Simulation summary

PBEsol predicts that a single Ru adatom at a B step (with a triangular microfacet) of Ru(0001), with Al in every third edge site (remark: the same calculation in r2SCAN+rVV10 missed its lab check on metal adatoms; functionals disagree on its spin; the added element's arrangement is assumed) has an adsorption energy at the step's foot, from the free atom (negative if bound) of -6.799 eV.

RPBE gives an Mo adatom at a close-packed step on Mo(110) with Ni at alternate step-edge sites (remark: the same calculation in r2SCAN+rVV10 missed its lab check on metal adatoms; the adatom is metastable, as it's lower once it enters or rearranges the surface; the added element's arrangement is assumed) an adsorption energy at the step's foot, from the free atom (negative if bound) of -5.176 eV.

RPBE gives a single Ru adatom at an A step (with a square microfacet) of Pt(111) (remark: the same calculation in r2SCAN+rVV10 missed its lab check on metal adatoms; the adatom is metastable, as it's lower once it enters or rearranges the surface) an adsorption energy at the step's foot, from the free atom (negative if bound) of -4.897 eV.

PBEsol gives a single Cu adatom at an A step (with a square microfacet), with Sb in every second site of its edge, of Cu(111) (remark: the same calculation in r2SCAN+rVV10 missed its lab check on metal adatoms; the adatom is metastable, as it's lower once it enters or rearranges the surface; the added element's arrangement is assumed) an adsorption energy at the step's foot, from the free atom (negative if bound) of -3.613 eV.

RPBE gives a single Ir adatom at a close-packed step of fcc Co(100) (remark: the same calculation in r2SCAN+rVV10 missed its lab check on metal adatoms; the adatom is metastable, as it's lower once it enters or rearranges the surface) an adsorption energy at the step's foot, from the free atom (negative if bound) of -5.909 eV.

r2SCAN+rVV10 predicts that a single W adatom at an A step (with a square microfacet) of Al(111) (remark: this method missed its lab check on metal adatoms; the adatom is metastable, as it's lower once it enters or rearranges the surface) has an adsorption energy at the step's foot, from the free atom (negative if bound) of -5.574 eV.

RPBE gives a single gold adatom at an A-type step, with its square microfacet, on Ni(111) (remark: the same calculation in r2SCAN+rVV10 missed its lab check on metal adatoms) an adsorption energy at the step's foot, from the free atom (negative if bound) of -3.024 eV.

PBEsol gives a single copper adatom at an A-type step, with its square microfacet, on Ir(111) (remark: the same calculation in r2SCAN+rVV10 missed its lab check on metal adatoms) an adsorption energy at the step's foot, from the free atom (negative if bound) of -4.574 eV.

RPBE gives an Ir monomer at a close-packed step on Rh(100) (remark: the same calculation in r2SCAN+rVV10 missed its lab check on metal adatoms) an adsorption energy at the step's foot, from the free atom (negative if bound) of -5.775 eV.

r2SCAN+rVV10 predicts that stepped Ag(100) with a close-packed step and a single Ag adatom (remark: this method missed its lab check on metal adatoms) has an adsorption energy at the step's foot, from the free atom (negative if bound) of -2.916 eV.

PBEsol gives a single Mo adatom at a close-packed step of W(110) (remark: the same calculation in r2SCAN+rVV10 missed its lab check on metal adatoms) an adsorption energy at the step's foot, from the free atom (negative if bound) of -6.854 eV.

RPBE predicts that one adsorbed Os atom at an A-type step (square, {100}-like step face) on Os(0001) (remark: the same calculation in r2SCAN+rVV10 missed its lab check on metal adatoms) has an adsorption energy at the step's foot, from the free atom (negative if bound) of -7.318 eV.

RPBE predicts that a single Cu adatom at a B step (with a triangular microfacet) of Au(111) (remark: the same calculation in r2SCAN+rVV10 missed its lab check on metal adatoms) has an adsorption energy at the step's foot, from the free atom (negative if bound) of -2.611 eV.

RPBE gives a single Rh adatom at a close-packed step of Ta(110) (remark: the same calculation in r2SCAN+rVV10 missed its lab check on metal adatoms) an adsorption energy at the step's foot, from the free atom (negative if bound) of -6.496 eV.